{"formula": "SrCo2Ga2", "case": "(100) film, about 10 Å thick, with Sn for the outermost Ga", "xc": "DFT-PBEsol", "calculated band gap [eV]": 0.00}
{"formula": "Au7Sb3", "sg": "P-1", "xc": "DFT-PBEsol", "a [Å]": 3.775, "length of lattice vector b [Å]": 5.674, "c-axis lattice parameter [Å]": 9.855}
{"formula": "Pb3S2Se", "sg": "P21/m", "case": "(010) surface, 6.3 Å film", "xc": "WC", "remark": "doubtful: it includes the strain energy of another functional's geometry", "E_surf [J/m²]": 0.55}
{"formula": "Mg6SSe5", "sg": "C2/m", "xc": "GLLB-SC", "hole effective mass m_h* harmonically averaged over directions [m_0]": 0.459}
{"formula": "α-SnO", "sg": "P4/nmm", "case": "Tl_Sn center, 1 in 16", "xc": "DFT-r2SCAN", "electronic DOS in a window of about ±0.4 eV centered on the Fermi energy [states/eV per atom]": 0.077}
{"formula": "α-Ti3AlC2", "case": "Au_Al center, 1 in 8", "xc": "DFT-r2SCAN", "ΔE_sub [eV]": 0.25}
{"formula": "Hf4NiSi", "sg": "P4/mcc", "case": "neutral Va_Hf center, 24-atom cell, from the pure elements", "xc": "MACE-MPA-0 (machine-learned potential)", "formation energy E_f [eV]": 3.08}
{"formula": "Sr2FeReO6", "sg": "I4/m", "case": "K substituting for Sr, 1 in 6", "xc": "DFT-HSE06", "remark": "doubtful", "M_tot per cell [Bohr magnetons]": 10, "highest spin magnetic moment among all atomic sites [Bohr magnetons]": 4.095}